Calculated properties

At the DFT (r2SCAN) level, Al substituting for Ni at the Σ3 (112)[1-10] symmetric tilt grain boundary in CsCl-type NiAl (segregant areal density 4.98 nm^-2) (remark: the solute changed the boundary's structure) shows a shortest aluminum-nickel distance of 2.42 Å, a minimum Al-Al distance of 2.52 Å and an expansion normal to the boundary relative to the clean boundary of 0.22 Å.

At the rev-vdW-DF2 level, gamma′-Ni3Al shows a shortest aluminum-nickel distance of 2.509 Å and a minimum Ni-Ni distance of 2.509 Å.